Calculated properties

GaAl2P3 (space group No. 9), -2% uniaxial strain along [100] | EV93 | computed band gap 1.90 eV